formula; symmetry; case; functional; remark; result
diamond cubic Si; -; C_Si-N_Si, spin state with total moment 1 μB for defect charge 0 and 0 μB for defect charge -1; r2SCAN; "from an extrapolated curve; such barriers missed their lab check, and real ones can be far lower"; Eb,p (classical, CC diagram, q = -1 before capture) 0.29 eV
4H-SiC; P63mc; F on C's site next to interstitial F, on the quasi-cubic site of C, net spin 0 μB at charge +2 and 1 μB at charge +1; HSE06; "from an extrapolated curve; such barriers missed their lab check, and real ones can be far lower"; electron capture barrier Eb (classical, CCD, initial charge state q = +2) 0.82 eV
corundum (Al2O3); -; N_O-V_O, total magnetization (μB): 0 for q = +3, 1 for q = +2, metastable minimum for q = +3; r2SCAN; "the carrier changes its orbital on the way; one vibration describes it poorly; one charge would lose its carrier to a band; such barriers missed their lab check, and real ones can be far lower"; Eb,p (classical, CC diagram, q = +2 before capture) 0.85 eV
monoclinic HfO2; #14; S_O-V_O, 3-fold Hf-coordinated O site (mean distance 2.08 Å) and 3-fold Hf-coordinated O site (mean distance 2.08 Å), total magnetic moment 0 μB for q = 0 and 1 μB for q = -1, metastable configuration for q = 0; HSE06; "one charge is never the lowest (negative U); such barriers missed their lab check, and real ones can be far lower"; electron capture barrier Eb (classical, CCD, initial charge state q = 0) 0.06 eV
rutile TiO2; -; Ni_Ti, spin state with total moment 2 μB for defect charge +2 and 1 μB for defect charge +1; DD-r²SCAN; "the same atoms are lower as another defect; the spin is unsure; one charge is never the lowest (negative U); depends on the cell's size; from an extrapolated curve; such barriers missed their lab check, and real ones can be far lower"; "electron capture barrier Eb (classical, CCD, initial charge state q = +2) 1.22 eV; Marcus barrier for conduction-band electron capture by the +2 charge state 0.92 eV"
beta-Ga2O3; -; Se_O, O sublattice position coordinated by 4 Ga atoms, mean separation 2.01 Å, total spin magnetization 0 μB (charge state +6), 1 μB (charge state +5); HISS; "it has rearranged away from the named sites; one charge is never the lowest (negative U); an unsure charge correction; the carrier changes its orbital on the way; the host also self-traps holes; such barriers missed their lab check, and real ones can be far lower"; "Eb,p (classical, CC diagram, q = +5 before capture) 0.04 eV; ΔEb for h⁺ capture (Marcus), initial charge state +5 0.02 eV"
m-ZrO2; -; N_i, total magnetization (μB): 1 for q = +4, 0 for q = +3, metastable minimum for q = +4; HISS; "one charge is never the lowest (negative U); the host also self-traps holes; such barriers missed their lab check, and real ones can be far lower"; Eb,p (classical, CC diagram, q = +3 before capture) 0.15 eV